Computed values

Within EAM (force field), monoclinic Au8Fe3 [C2/m] is found to have a bulk elastic modulus of 180 GPa.

tetragonal Au2Mg2Ca [I4/mmm] was studied in PBEsol+U+SOC, where its DOS within ~0.2 eV of E_F equals 0.423 states/eV per atom.

BiSbO2Se [Cmmm] (-0.75% biaxial strain in the (001) plane) was studied in MACE-MPA-0 (machine-learned potential), where its total energy per atom referenced to zero strain equals 1.016 meV per atom and its average of the two in-plane principal stresses (tension taken as positive) equals -1.204 GPa.

trigonal CrSnInF6 [P3] was studied in rVV10, where its magnetic moment equals 0.3 μB/atom.